At the PET-OMat-S (machine-learned potential) level, BeSn2HgSe4 (space group #10) shows a wavenumber of the lowest-lying optical phonon at the Brillouin zone centre (negative if imaginary) of -272.4 cm-1.
According to GFN1-xTB (tight binding), CoPtNi2Si4 (space group #6) (remark: doubtful: it relaxed to a cell whose proportions differ from the given one's by over 8%) has a wavenumber of the lowest-lying optical phonon at the Brillouin zone centre (negative if imaginary) of 82.31 cm-1.
At the PET-OMat-S (machine-learned potential) level, Ni3Co7 (space group #12) shows a wavenumber of the lowest-lying optical phonon at the Brillouin zone centre (negative if imaginary) of 124.7 cm-1.
According to r²SCAN+D3(BJ), C26H26S2 (space group P-1) (at 3 GPa) has a wavenumber of the lowest-lying optical phonon at the Brillouin zone centre (negative if imaginary) of 77.05 cm-1.
According to r2SCAN, wurtzite mercuric telluride (space group #186) (cell parameters taken from CdTe) has a wavenumber of the lowest-lying optical phonon at the Brillouin zone centre (negative if imaginary) of 16.27 cm-1.
According to MACE-MPA-0 (machine-learned potential), MoFe4Au (space group F-43m) has a wavenumber of the lowest-lying optical phonon at the Brillouin zone centre (negative if imaginary) of 119.0 cm-1.
At the PBEsol level, PbHg3Te4 (space group #121) shows a wavenumber of the lowest-lying optical phonon at the Brillouin zone centre (negative if imaginary) of 11.36 cm-1.
At the PET-MAD-S 1.6+D3(BJ) (machine-learned potential) level, C10H8Br2Cl2N2Pd (space group #2) shows a wavenumber of the lowest-lying optical phonon at the Brillouin zone centre (negative if imaginary) of 41.22 cm-1.
According to PET-OMat-S+D3(BJ) (machine-learned potential), chlorine (Cl) (space group #64) (external pressure of 3 GPa) has a wavenumber of the lowest-lying optical phonon at the Brillouin zone centre (negative if imaginary) of 57.41 cm-1.
At the PET-OMat-S (machine-learned potential) level, YRh2B2C (space group #139) shows a wavenumber of the lowest-lying optical phonon at the Brillouin zone centre (negative if imaginary) of 87.02 cm-1.
According to PET-OMat-S (machine-learned potential), Ba2Mg4Cu2ZnCd (space group P4mm) has a wavenumber of the lowest-lying optical phonon at the Brillouin zone centre (negative if imaginary) of 27.85 cm-1.
According to PBEsol, NiAu4 (space group #139) has a wavenumber of the lowest-lying optical phonon at the Brillouin zone centre (negative if imaginary) of 59.81 cm-1.
At the PET-OMat-S (machine-learned potential) level, V8Ir (space group #139) shows a wavenumber of the lowest-lying optical phonon at the Brillouin zone centre (negative if imaginary) of 126.0 cm-1.
At the EAM (force field) level, Ti5Co7 (space group P-3m1) shows a wavenumber of the lowest-lying optical phonon at the Brillouin zone centre (negative if imaginary) of 44.48 cm-1.
According to MACE-MPA-0 (machine-learned potential), TiRu2Ni (space group #123) has a wavenumber of the lowest-lying optical phonon at the Brillouin zone centre (negative if imaginary) of 97.79 cm-1.
At the r²SCAN+D3(BJ) level, C23H25NO4 (space group #2) (external pressure of 2 GPa) shows a wavenumber of the lowest-lying optical phonon at the Brillouin zone centre (negative if imaginary) of 47.15 cm-1.